Computed values

PBEsol run on MgPb3Se2Te2 (Cmm2) (remark: doubtful) finished: effective mass of electrons = 0.12 m0
MACE-MPA-0 (machine-learned potential) run on La3In2Ga (#164), +1.6% biaxial strain in the (11-20) plane finished: E_strain = 3.721 meV per atom, average in-plane stress (σxx + σyy)/2 (tensile > 0) = 1.208 GPa
WC run on ZrTaMo4 (#65) finished: density of electronic states g(E) within roughly 0.2 eV on either side of the Fermi level = 0.537 states/eV per atom
r2SCAN run on La2MnFeO6 (#148) finished: volumetric mass density = 6.842 g/cm^3, average nearest-neighbour interatomic distance = 2.035 Å, a-axis length = 5.574 Å, unit-cell parameter c = 13.12 Å, ⟨dNN⟩ (Mn site, 6-fold coordination) = 1.921 Å